Computed values

r²SCAN + a Boltzmann-Landauer line model predicts that a polycrystalline CsCl-type NiAl interconnect line with no liner (trench twice as deep as wide, 295 K, diffuse walls, grains as long as the conductor is wide) (remark: not checked against measurements; some of the line model's inputs missed their lab checks; the grain boundaries' resistance may not be converged; the grain boundaries' resistance may depend on the cell) has a ρ (W = 8 nm trench) of 22.2 uOhm cm, a ρ (W = 10 nm trench) of 18.9 uOhm cm, a ρ (W = 15 nm trench) of 14.4 uOhm cm, a ρ (W = 20 nm trench) of 12.2 uOhm cm and a ρ (W = 50 nm trench) of 8.03 uOhm cm.